compound & space group & theory & result \\
\hline
monoclinic GdGaGe2O7 & P21/c & DFT-r2SCAN & Gd 5d orbital occupancy per atom 1.1; occupied Gd 5d band centre relative to the VBM -2.60 eV; Gd 4f orbital occupancy per atom 7.1; occupied Gd 4f band centre relative to the VBM -2.23 eV; Ga 4s orbital occupancy per atom 0.5; occupied Ga 4s band centre relative to the VBM -5.93 eV \\
tetragonal HfPt6Sn & P4/mmm & DFT-r2SCAN & Hf 5d orbital occupancy per atom 2.9; occupied Hf 5d band center relative to the Fermi level -4.10 eV; Pt 5d orbital occupancy per atom 9.0; occupied Pt 5d band center relative to the Fermi level -3.66 eV; Sn 5s orbital occupancy per atom 1.4; occupied Sn 5s band center relative to the Fermi level -8.36 eV \\
triclinic (H3O)VF6 & P-1 & r²SCAN+rVV10 & F 2p orbital occupancy per atom 5.4; occupied F 2p band centre relative to the VBM -1.58 eV \\
Ca2Pt3AuSi4 & P-4m2 & DFT-r2SCAN & Pt 5d orbital occupancy per atom 9.0; occupied Pt 5d band center relative to the Fermi level -4.35 eV; Au 5d orbital occupancy per atom 9.6; occupied Au 5d band center relative to the Fermi level -5.78 eV; Si 3p orbital occupancy per atom 3.1; occupied Si 3p band center relative to the Fermi level -3.95 eV \\
ZrPdAl2 & P4/mmm & DFT-r2SCAN & Zr 4d orbital occupancy per atom 3.2; occupied Zr 4d band center relative to the Fermi level -1.70 eV; Pd 4d orbital occupancy per atom 9.4; occupied Pd 4d band center relative to the Fermi level -4.09 eV; Al 3p orbital occupancy per atom 2.2; occupied Al 3p band center relative to the Fermi level -3.37 eV \\
triclinic C15H11BrO & P-1 & r²SCAN+rVV10 & C 2p orbital occupancy per atom 2.8; occupied C 2p band centre relative to the VBM -4.59 eV; H 1s orbital occupancy per atom 0.7; occupied H 1s band centre relative to the VBM -5.61 eV; O 2p orbital occupancy per atom 4.6; occupied O 2p band centre relative to the VBM -2.90 eV \\
tetragonal Ca2Pt3AgSi4 & P-4m2 & DFT-r2SCAN & Pt 5d orbital occupancy per atom 9.0; occupied Pt 5d band center relative to the Fermi level -4.35 eV; Ag 4d orbital occupancy per atom 9.7; occupied Ag 4d band center relative to the Fermi level -5.86 eV; Si 3p orbital occupancy per atom 3.1; occupied Si 3p band center relative to the Fermi level -3.77 eV \\
orthorhombic Y3Ir2Ga2 & Pbcm & DFT-r2SCAN & Ga 4p orbital occupancy per atom 2.4; occupied Ga 4p band center relative to the Fermi level -2.57 eV \\